Calculated properties

Task: estimate the r2SCAN result for an In atom (bonded to 5 O at 2.08 to 2.15 Å) in a-InZnO (In:Zn = 5:1) (quenched structure 4, no defects) (remark: such values missed their lab check, which had only other elements; a learned potential made the glass).
Answer: quadrupole coupling C_Q of ¹¹⁵In 198 MHz and field-gradient asymmetry η 0.35